Calculations on cation-codoped polar orthorhombic Hf0.5Zr0.5O2 containing Mg (6.25% of cation sites) and Ta (12.5% of cation sites) (stress-free, one quasi-random Hf13Zr13Ta4Mg2O64 cell) with r2SCAN yield a mean static dielectric constant at fixed strain of 24.7, an ε11^S (static, a = long axis) of 21.3, a static dielectric tensor component ε22 at constant strain of 26.8 and a static dielectric constant parallel to the polarization axis c at constant strain of 25.9.
With r2SCAN+rVV10 with PBEsol's Born charges and ε∞, we obtain for Pb-substituted Ruddlesden-Popper Sr5Ti4O13 (2 Pb on Sr sites per 2 f.u.) (lowest arrangement found, stress-free, space group P-1, the ideal Ruddlesden-Popper cell's axes a ≤ b, single domain at 0 K and fixed strain) (remark: this method missed its lab check; functionals disagree over twofold along one direction) a directionally averaged static relative permittivity εr of 212, a static dielectric constant along a of 374, a total (electronic + ionic) dielectric constant along b of 153 and a static permittivity parallel to the c axis of 108.
With PBEsol, we obtain for tetragonal (P42/nmc) Hf0.25Zr0.75O2 with Si on 6.25% of the cation sites (stress-free, one quasi-random Zr23Hf7Si2O64 cell) (remark: the same calculation in r2SCAN+rVV10 missed its lab check; the tetragonal cell is distorted, and is tetragonal only on average) a mean static dielectric constant at fixed strain of 49.5, a lowest principal static dielectric constant at constant strain of 21.0, a middle principal static relative permittivity at fixed strain of 52.2 and a highest principal static k value at fixed strain of 75.4.
With r2SCAN+rVV10, we obtain for P42/nmc tetragonal ZrO2:(Y,Cl), Y on 6.25% of cation sites, Cl on 3.12% of anion sites (stress-free, one quasi-random Zr30Y2O62Cl2 cell) (remark: this method missed its lab check; the tetragonal cell is distorted, and is tetragonal only on average; linear only in small fields) a mean static dielectric constant at fixed strain of 61.6, a lowest principal static dielectric constant at constant strain of 19.4, a middle principal static relative permittivity at fixed strain of 69.8 and a highest principal static k value at fixed strain of 95.6.